First-principles data

interstitial Cr in amorphous Si3N4, total charge 0, sample mean over the set of cells | DFT (r2SCAN) (remark: a learned potential made the glass) | Bader charge of Cr (at the transition state of migration): 1.17 e | net spin moment (at the transition state of migration): 4 μB | distance from Cr to its nearest atom (at the transition state of migration): 2.01 Å | strain energy of the glass (at the transition state of migration): 5.07 eV